Simulation summary

The (11-20) facet of CuPt-ordered AlGaAs2 (R3m, #160) (d_slab = 6.1 Å) was studied in PET-OMat-S (machine-learned potential), where its surface formation energy equals 0.67 J/m².
The (0 0 1) facet of rock-salt scandium nitride (d_slab = 11.3 Å) was studied in LDA, where its surface formation energy equals 1.51 J/m².
The (0001) facet of MoAlSi (molybdenum aluminum silicide) (P3_212, #153) (d_slab = 6.6 Å) was studied in PET-MAD-S 1.6 (machine-learned potential), where its surface formation energy equals 2.32 J/m².
The (1 1 0) facet of intermetallic TiCoCuAl (P4mm, #99) (d_slab = 9.9 Å) was studied in RPBE, where its surface formation energy equals 1.66 J/m².
The (0 1 0) facet of InGa3AsPSb2 (Cm, #8) (d_slab = 6.3 Å) was studied in PBEsol, where its surface formation energy equals 0.59 J/m².
Within PBEsol, the (1 0 0) facet of tetragonal molybdenum dioxide (d_slab = 4.6 Å) is found to have a surface formation energy of 1.34 J/m².
The (11-20) surface of Mo3CrN4 (P-6m2) (4.2 Å film) was studied in r²SCAN (remark: doubtful), where its surface formation energy equals 2.49 J/m².
Within AM05, the (0 1 0) facet of orthorhombic magnesium silicon nitride (d_slab = 12.9 Å) (remark: doubtful: it includes the strain energy of another functional's geometry) is found to have a surface formation energy of 2.12 J/m².